HSE12+SOC predicts that AlB2-type ZrB2 (P6/mmm) (+4.5% shear strain between [11-20] and [1-100]) has a lowest Γ-point phonon frequency excluding acoustic modes (imaginary reported as negative) of 455.4 cm⁻¹. r2SCAN gives RhAsS (P2$_1$3) a lowest Γ-point phonon frequency excluding acoustic modes (imaginary reported as negative) of 146.2 cm⁻¹, an average lattice thermal conductivity at 300 K of 28.65 W/m-K and a directionally averaged lattice thermal conductivity at 300 K without isotope scattering of 28.72 W/m-K. PBEsol gives MnRuNiAl (F$\bar{4}$3m) (+2.25% [001] uniaxial strain) a lowest Γ-point phonon frequency excluding acoustic modes (imaginary reported as negative) of 193.8 cm⁻¹. r2SCAN predicts that NbNi4Ga (C2/m) (+1% biaxial strain in the (010) plane) has a lowest Γ-point phonon frequency excluding acoustic modes (imaginary reported as negative) of 111.2 cm⁻¹. PET-OMat-S (machine-learned potential) predicts that CuAgSn (P4/nmm) has a lowest Γ-point phonon frequency excluding acoustic modes (imaginary reported as negative) of 48.20 cm⁻¹. PBEsol gives ZrAgInAl (Pmmm) a lowest Γ-point phonon frequency excluding acoustic modes (imaginary reported as negative) of 88.04 cm⁻¹, a dimensionless electron–phonon coupling λ$_{el}$-ph of 0.216 and an electron mean free path at 300 K of 13.32 nm. r2SCAN gives AgScGeS$_4$ (I$\bar{4}$) a lowest Γ-point phonon frequency excluding acoustic modes (imaginary reported as negative) of 48.56 cm⁻¹. PBEsol predicts that tetragonal perovskite strontium hafnium oxide (+3% (001) biaxial strain, out-of-plane dimension fixed) has a lowest Γ-point phonon frequency excluding acoustic modes (imaginary reported as negative) of -96.68 cm⁻¹, an average high-frequency dielectric constant of 4.468, a long-wavelength refractive index n$_∞$ averaged over polarisation directions of 2.114 and a linear birefringence (e-ray index minus o-ray index) of 0.030.